Q: What does r2SCAN with semicore states give for an O atom (bonded to 3 Ga at 1.81 to 2.03 Å) in indium gallium oxide (amorphous, 1 In per 5 Ga) (melt-quench model no. 5, without defects) (remark: such values missed their lab check; a learned potential made the glass)?
A: The nuclear quadrupole coupling constant C_Q of ¹⁷O is 4.68 MHz.

Task: estimate the r²SCAN result for an O atom (bonded to 3 In and 1 Zn; 2.75 Å from the defect) at interstitial H (charge -1; as H on metal; nearest metals Zn at 1.9 Å, Ga at 2.0 Å, In at 2.1 Å, In at 3.1 Å and In at 3.1 Å) in amorphous In-Ga-Zn-O (In:Ga:Zn = 10:1:1) (remark: such values missed their lab check; a learned potential made the glass; usually not the lowest form at this charge).
Answer: nuclear quadrupole coupling constant C_Q of ¹⁷O 3.83 MHz and asymmetry parameter η of the electric field gradient tensor 0.25

Task: estimate the LAK on r2SCAN geometries result for an O atom (bonded to 3 In and 1 Zn; 3.95 Å from the defect) at interstitial H (charge +1; as a hydroxyl; nearest metals Zn at 2.5 Å, Zn at 2.5 Å, Zn at 2.7 Å, Zn at 2.7 Å and In at 2.8 Å) in amorphous In-Zn oxide (In:Zn = 1:2) (remark: such values missed their lab check; a learned potential made the glass; the sign means little, as η is near 1).
Answer: nuclear quadrupole coupling constant C_Q of ¹⁷O 2.18 MHz

Task: estimate the HSE06 on r2SCAN geometries result for an O atom (bonded to 3 Ga and 1 Zn; 3.48 Å from the defect) at interstitial H (charge +1; as a hydroxyl; nearest metals Zn at 2.3 Å, Zn at 2.4 Å, Ga at 2.5 Å, Zn at 2.8 Å and Zn at 3.0 Å) in amorphous Ga-Zn oxide (Ga:Zn = 1:2) (remark: such values missed their lab check; a learned potential made the glass).
Answer: nuclear quadrupole coupling constant C_Q of ¹⁷O 2.49 MHz

Task: estimate the HSE06 on r2SCAN geometries result for an O atom (bonded to 2 In and 1 Ga; 2.81 Å from the defect) at an O vacancy holding two H (charge 0; as two H on metals; the missing O was bonded to 2 In and 2 Ga; nearest metals In at 1.9 Å, Ga at 2.1 Å, In at 2.1 Å, Ga at 2.9 Å and Ga at 3.4 Å) in indium gallium oxide (amorphous, 2 In per 1 Ga) (remark: such values missed their lab check; a learned potential made the glass; includes a lasting rearrangement of the glass).
Answer: nuclear quadrupole coupling constant C_Q of ¹⁷O 5.04 MHz

Q: What does LAK on r2SCAN geometries give for an O atom (bonded to 2 In and 1 Ga; 3.41 Å from the defect) at an O vacancy with one H 3.3 Å away (charge -1; as H on metal; the missing O was bonded to 1 In and 2 Ga; the metals nearest to the vacant site are In at 1.5 Å, Ga at 1.7 Å, Ga at 2.7 Å, Ga at 3.5 Å and In at 3.7 Å) in indium gallium oxide (amorphous, 1 In per 1 Ga) (remark: such values missed their lab check; a learned potential made the glass; metals trap two of the electrons, and in HSE06 such forms are almost never as stable as charge +1)?
A: The nuclear quadrupole coupling constant C_Q of ¹⁷O is 5.06 MHz.

Task: estimate the r²SCAN result for an O atom (bonded to 1 Ga and 3 Zn; 3.49 Å from the defect) at an O vacancy holding one H (charge -1; as H on metal; the missing O was bonded to 4 Zn; nearest metals Zn at 1.6 Å, Zn at 1.7 Å, Zn at 1.7 Å, Zn at 2.2 Å and Zn at 3.5 Å) in gallium zinc oxide (amorphous, 1 Ga per 5 Zn) (remark: such values missed their lab check; a learned potential made the glass; metals trap two of the electrons, and in HSE06 such forms are almost never as stable as charge +1).
Answer: nuclear quadrupole coupling constant C_Q of ¹⁷O -2.88 MHz and asymmetry parameter η of the electric field gradient tensor 0.84

Task: estimate the LAK on r2SCAN geometries result for an O atom (bonded to 3 In and 1 Ga; 2.72 Å from the defect) at an O vacancy with one H 3.7 Å away (charge -1; as H on metal; the missing O was bonded to 1 In, 1 Ga and 2 Zn; the metals nearest to the vacant site are Ga at 1.2 Å, Ga at 1.7 Å, Ga at 2.8 Å, Zn at 3.0 Å and In at 3.3 Å) in amorphous InGaZnO4 generated with a cooling rate of 3 K/ps (remark: such values missed their lab check; a learned potential made the glass; it may ionize in a larger cell; metals trap two of the electrons, and in HSE06 such forms are almost never as stable as charge +1; the sign means little, as η is near 1).
Answer: nuclear quadrupole coupling constant C_Q of ¹⁷O -1.82 MHz